With r2SCAN+rVV10, we obtain for Re on Al's site in In3AlAs4 in P-43m (an ordered alloy) a Re–As nearest-neighbour bond length for charge +2 of 2.40 Å, a displacement of Re from the lattice site in charge state +2 of 0.01 Å, a Re–As nearest-neighbour bond length for charge +1 of 2.40 Å, a displacement of Re from the lattice site in charge state +1 of 0.01 Å, a Re–As nearest-neighbour bond length for charge 0 of 2.40 Å and a displacement of Re from the lattice site in charge state 0 of 0.01 Å.